{"formula": "c-BN", "case": "H in an interstitial position, overall spin moment 1 μB when the defect charge is 0, 0 μB when it is -1, metastable arrangement when it is 0", "xc": "DFT-r2SCAN", "remark": "such energies were too low in their lab check", "vertical emission energy if radiative (electron capture at charge 0) [eV]": 0.76, "vertical photoionization energy (electron release from charge -1) [eV]": 3.48, "vertical emission energy if radiative (hole capture at charge -1) [eV]": 1.52, "vertical photoionization energy (hole release from charge 0) [eV]": 4.23}